DFT results

Q: What does LAK give for NbAgO$_{3}$ (space group R3c)?
A: The magnetic moment is 0.00 μB/atom.

Q: What does LDA give for Ti2Ta (space group I4/mmm)?
A: The magnetic moment is 0.00 μB/atom.

Task: estimate the r2SCAN+rVV10 result for BaZrCl6 (space group R-3).
Answer: magnetic moment 0.00 μB/atom

Task: estimate the r2SCAN result for CoNiGa8 (space group I4/mmm).
Answer: magnetic moment 0.00 μB/atom

Task: estimate the r2SCAN+U result for Ti$_{3}$O$_{4}$F$_{4}$ (space group C222).
Answer: magnetic moment 0.00 μB/atom

Q: What does HSE06 give for Cu2CdSiTeSe3 (space group Cm)?
A: The magnetic moment is 0.00 μB/atom.

Q: What does r2SCAN+U give for NaCu2VO4 (space group Pmn21)?
A: The magnetic moment is 0.00 μB/atom.

Q: What does rev-vdW-DF2 give for Ca3La3Bi2Te4 (space group P-3m1)?
A: The magnetic moment is 0.00 μB/atom.